Compound & Case & Method & Remark & Mole fraction (at the temperature where the vapor pressure is 1 Torr) \\
\hline
gaseous Al2I6 in the saturated vapor over solid Al2I6 & molecular solid, P21/c, 2 f.u. per primitive cell & r2SCAN+rVV10//rev-vdW-DF2 & the same calculation in rev-vdW-DF2 missed its lab check on differences between like compounds; melting and decomposition are ignored; a very soft mode may overstate the entropy and pressure & 0.98 \\
gaseous ZnCl2 in the saturated vapor over solid ZnCl2 & framework structure, space group Pna21, 4 formula units per primitive cell & rev-vdW-DF2 & this method missed its lab check on differences between like compounds; melting and decomposition are ignored; this functional's sublimation energies depend on the pseudopotentials & 1 \\
gaseous GaC4Cl2H10NO in the saturated vapor over solid Ga2(dmae)2Cl4 & molecular solid, P21/c, 2 f.u. per primitive cell & r2SCAN+rVV10//rev-vdW-DF2 & the same calculation in rev-vdW-DF2 missed its lab check on differences between like compounds; melting and decomposition are ignored & 0.31 \\
gaseous Nb2I10 in the saturated vapor over solid Nb2I10 & molecular solid, P$\bar{1}$, 1 f.u. per primitive cell & rev-vdW-DF2 & this method missed its lab check on differences between like compounds; melting and decomposition are ignored; the crystal's vibrations may need more k-points; this functional's sublimation energies depend on the pseudopotentials & 1.6e-06 \\
gaseous W2(O2CCF3)4 in the saturated vapor over solid W2(O2CCF3)4 & molecules joined by long bonds, space group P-1, 1 formula unit per primitive cell, hypothetical packing copied from the Mo analogue & r2SCAN+rVV10//rev-vdW-DF2 & the same calculation in rev-vdW-DF2 missed its lab check on differences between like compounds; melting and decomposition are ignored; a very soft mode may overstate the entropy and pressure & 1 \\
gaseous CdCl2 in the saturated vapor over solid CdCl2 & layered structure, space group R-3m, 1 formula unit per primitive cell & r2SCAN+rVV10//rev-vdW-DF2 & the same calculation in rev-vdW-DF2 missed its lab check on differences between like compounds; melting and decomposition are ignored & 1 \\
gaseous Y2(C4H14NSi2)6 in the saturated vapor over solid Y2(C4H14NSi2)6 (C4H14NSi2 has SMILES C[SiH](C)[N-][SiH](C)C) & molecular solid, P$\bar{1}$, 2 f.u. per primitive cell & PBE0-D4//rev-vdW-DF2 & the same calculation in rev-vdW-DF2 missed its lab check on differences between like compounds; melting and decomposition are ignored; this method overstates metal-organics' vapor pressures, on average over tenfold & 4.3e-05 \\
gaseous W4Cl16S4 in the saturated vapor over solid W4Cl16S4 & molecular solid, P21/c, 2 f.u. per primitive cell & r2SCAN+rVV10//rev-vdW-DF2 & the same calculation in rev-vdW-DF2 missed its lab check on differences between like compounds; melting and decomposition are ignored & 3.3e-19 \\
gaseous AlBr3 in the saturated vapor over solid Al2Br6 & molecular crystal, space group P21/c, 2 formula units per primitive cell & r2SCAN-D4//rev-vdW-DF2 & the same calculation in rev-vdW-DF2 missed its lab check on differences between like compounds; melting and decomposition are ignored; a very soft mode may overstate the entropy and pressure & 1.1e-05 \\
gaseous Al(tmeda)H3 in the saturated vapor over solid Al(tmeda)H3 & polymeric chains, space group P21/c, 4 formula units in the primitive cell & r2SCAN+rVV10//rev-vdW-DF2 & the same calculation in rev-vdW-DF2 missed its lab check on differences between like compounds; melting and decomposition are ignored & 1 \\
gaseous ZrC14H28O5 in the saturated vapor over solid Zr2(acac)2(OiPr)6 & molecular crystal, space group P-1, 1 formula unit per primitive cell & PBE0-D4//rev-vdW-DF2 & the same calculation in rev-vdW-DF2 missed its lab check on differences between like compounds; melting and decomposition are ignored; this method overstates metal-organics' vapor pressures, on average over tenfold; the volume may be wrong, to judge by measurements & 0.00033 \\
gaseous ZnC12H29N3O in the saturated vapor over solid Zn2(C10H24N3O)2(Et)2 (C10H24N3O has SMILES CN(C)CC([O-])(CN(C)C)CN(C)C) & molecular solid, P$\bar{1}$, 1 f.u. per primitive cell & r2SCAN-D4//rev-vdW-DF2 & the same calculation in rev-vdW-DF2 missed its lab check on differences between like compounds; melting and decomposition are ignored; this method overstates metal-organics' vapor pressures, on average over tenfold & 0.92 \\